V5BGe3 (space group P63/mcm, #193), Al on the B site (Al_B), site fraction 1/4 by HSE06 -> density of states within about 0.4 eV of the Fermi energy 0.451 states/eV per atom
Ta2Pt9Al (space group P4/mmm), Ti substituting for Ta, 1 in 4 by PBEsol -> density of states within about 0.4 eV of the Fermi energy 0.587 states/eV per atom
CaLa3Se4 (space group Cmmm), P substituting for Se (next to 2 Ca and 4 La), 1 in 16 by PET-OMAD-S (machine-learned potential) -> substitution energy 0.47 eV
Mg2Y3ScPd6 (space group I4mm, #107) by r2SCAN -> volume 19.0 Å³ per atom
Nb5W2 (space group I4/mmm, #139) by PBEsol (remark: without LO-TO splitting) -> highest optical phonon frequency at Γ 241 cm⁻¹
Ti3Co2 (space group P4/mmm), (110) surface, 8.3 Å film by r2SCAN (remark: doubtful) -> spin polarization near the Fermi level 17.28 %
La2Al2Ge(100) surface (space group Cmcm, #63), 6.1 Å thick layer by HSE06 (remark: doubtful: the cells may differ in a second way, such as a distortion that only some of them made, so their differences needn't come from the stated change) -> density of states within about 0.2 eV of the Fermi energy 0.458 states/eV per atom
HfNb3WC5 (space group R3m, #160), neutral antisite Hf on the Nb sublattice (HfNb) (site 1 of 3), supercell size: 40 atoms, reference: pure elements by PBEsol -> E_form -0.96 eV